First-principles data

* tetragonal ZrMoN in P4/nmm, (100) face, 6.4 Å thin film: r2SCAN+SOC electron work function 3.26 eV
* inverse Heusler Mn2CoSb: PBEsol+SOC calculated energy band gap 0.00 eV
* trigonal Ta2Nb2Cr3 in P3m1: HSE mean atomic volume 15.2 Å³ per atom
* Ti2BN in Cmcm, neutral B-on-N antisite, 32-atom cell: HSE density of states within about 0.4 eV of the Fermi energy 0.250 states/eV per atom